ordered Ga₀.₅Al₀.₅N (R3̄m), 3 GPa | CAM-B3LYP | theoretical Eg (direct): 7.448 eV
CuC₂NH₂Br (P1̄) | rev-vdW-DF2 | theoretical Eg (direct): 1.090 eV
NaBaAgGeSe₄ (I4̄) | r2SCAN+rVV10 | theoretical Eg (direct): 1.369 eV
OsRuAs4 (P2/m) | r2SCANh | theoretical Eg (direct): 1.537 eV
NaRbBi₂Se₄ (C2), cell parameters taken from NaRbBi₂S₄ | DFT-r2SCAN | theoretical Eg (direct): 1.269 eV
ferroelectric LiNbO₃ (R3c), -1% (0001) biaxial strain | LC-ωPBE | theoretical Eg (direct): 10.60 eV [observed: unstrained LiNbO3 (R3c): smallest direct gap = 4.0 eV (single crystal, 298 K, direct transition)]
ZrSn₂C₃ (Imm2) | PBE0-1/3 | theoretical Eg (direct): 3.145 eV
BeCaSnSiP₄ (I4̄) | PBEsol+D3(BJ) | theoretical Eg (direct): 1.165 eV
InAl4SbAs4 (R3m), -0.5% biaxial strain in the (11-20) plane | HSEsol+SOC | theoretical Eg (direct): 1.226 eV | elastic strain energy: 0.552 meV/atom | average of the two in-plane principal stresses (tension taken as positive): -0.724 GPa
GaTaO₄ (Cmmm) | DFT-HSE06 | theoretical Eg (direct): 3.697 eV
La₂O₃ (R3̄c) | DFT-PBEsol | theoretical Eg (direct): 3.991 eV [observed: La2O3 (C-form, Ia-3): optical gap = 5.6 eV (film, onset of strong absorption, UV absorption edge)]
HfZrGe₂O₈ (I4̄m2), -3% (100) biaxial strain | DFT-HSE06 | theoretical Eg (direct): 6.757 eV
CdGaSbS (R3m), -1.6% biaxial strain in the (11-20) plane | HSE03 | theoretical Eg (direct): 0.712 eV
K₃NaMoWO₈ (P3m1), +0.5% uniaxial deformation along [112̄0] | SCAN0 | theoretical Eg (direct): 7.400 eV
ordered MgS₀.₅Se₀.₅ (R3̄m), -1% (0001) biaxial strain | PBEsol+D3(BJ) | theoretical Eg (direct): 2.704 eV
Al₂BiSbO₈ (Cmmm) | PBE0-1/3 | theoretical Eg (direct): 3.628 eV